At the HSE06 level, phosphorus-site arsenic (AsP) in CaTiP₂O₈ (C2/m) (1 out of 6) shows a calculated maximum gap around the Fermi energy of 4.151 eV and a calculated highest occupied to lowest unoccupied eigenvalue gap of 4.151 eV.